Formula & Symmetry & Case & Functional & Remark & Result \\
\hline
Rb3TeO3F3 & R3 & on the lattice of Cs3TeO3F3 & DFT-PBEsol & - & single-crystal elastic constant C33 16.09 GPa; single-crystal elastic constant C44 11.19 GPa; Poisson's ratio (Voigt–Reuss–Hill average) 0.238; vL (polycrystal) 2.700 km s⁻¹; speed of sound (shear waves, polycrystal) 1.584 km s⁻¹; θD from the mean sound velocity 188.7 K \\
rhombohedral Cd6S2Se5Zn & R3m & -2.4% biaxial strain in the (0001) plane & DFT-HSE06 & - & computed smallest direct gap 1.544 eV \\
cubic AgMg2Ni & Fm-3m & - & EAM (force field) & without LO-TO splitting & highest Γ-point phonon frequency 263 cm-1 \\
MgTiCuGa & Pmmm & - & DFT-HSE06 & - & N(E) within ~0.2 eV of EF 0.315 states/eV per atom; mean carrier speed at the Fermi energy 6.968 10⁵ m/s \\
tetragonal CoFO & P4_12_12 & on the lattice of TiOF & DFT-HSE06 & - & maximum local spin moment 3.121 μB \\
PbVF6 & R-3 & - & DFT-r2SCAN & - & maximum local spin moment 0.995 μB \\
monoclinic C5H8Cl8Ta2O5 & P2_1/c & - & r2SCAN+D3(BJ)-ATM & - & enthalpy of formation -1.1 eV atom⁻¹ \\
orthorhombic Pb3Si3Sn2 & Amm2 & - & DFT (LDA) & doubtful: the k-mesh, or the interpolation on it, may be too coarse & N(E) within ~0.2 eV of EF 0.145 states/eV per atom \\
rhombohedral Mg3O6Y2 & R3m & - & DFT-HSE06 & - & enthalpy of formation -3.1 eV atom⁻¹ \\
tetragonal NbPt6Sn & P4/mmm & - & DFT-r2SCAN & - & N(E) within ~0.2 eV of EF 0.597 states/eV per atom; VRH shear modulus G 71.52 GPa; E_VRH 194.7 GPa; single-crystal elastic constant C11 336.0 GPa; single-crystal elastic constant C12 190.3 GPa; single-crystal elastic constant C13 184.4 GPa \\
tetragonal IrMgSc2 & P4/mmm & - & HSE12s & - & computed energy band gap 0.0 eV \\
orthorhombic BrI2Ti & Ama2 & +2% uniaxial strain along [010] & HSE06+D3(BJ) & - & net magnetization 0.2 μB per atom \\
tetragonal CmSe2 & P4/nmm & - & MS-B86bl & doubtful: it includes the strain energy of another functional's geometry & enthalpy of formation -1.5 eV atom⁻¹ \\
hexagonal LaNi2Ru3 & P6/mmm & - & DFT-PBEsol & - & single-crystal elastic constant C33 314.3 GPa; single-crystal elastic constant C44 73.80 GPa; Poisson's ratio (Voigt–Reuss–Hill average) 0.367; vL (polycrystal) 5.247 km s⁻¹; speed of sound (shear waves, polycrystal) 2.407 km s⁻¹; θD from the mean sound velocity 323.0 K \\
monoclinic Co2MoNbRu2 & Cm & -1.5% biaxial strain in the (001) plane & DFT-PBEsol & - & average volume per atom 13 Å^3/atom \\
rhombohedral HgTe5Zn4 & R3m & - & PET-MAD-S 1.6 (machine-learned potential) & - & enthalpy of formation -0.5 eV atom⁻¹ \\